Simulation summary

SnHg2STe2 (C2/m, No. 12) / DFT-r2SCAN / ρ_calc 8.076 g cm⁻³ / average nearest-neighbor distance ⟨dNN⟩ 2.826 Å / cell parameter a 7.424 Å / cell parameter along the b axis 12.72 Å / lattice parameter c 7.398 Å / conventional unit cell angle β 108.2 °
MoRu5 (Cmmm, No. 65) / PET-MAD-S 1.6 (machine-learned potential) / atomic volume 13.9 Å³ per atom